With DFT-r2SCAN, we obtain for monoclinic Si4B4O7N4H2 in C2, #5 a cell volume per atom of 12.1 A^3/atom.